formula	symmetry	case	theory	median mean free path of heat-carrying phonons [nm]	median velocity of the phonons responsible for heat conduction [km s⁻¹]	τ_median of heat-conducting phonons [ps]
hexagonal Mo1 O3	P63/m, #176	at 300 K	DFT-r2SCAN	23	2.7	8.1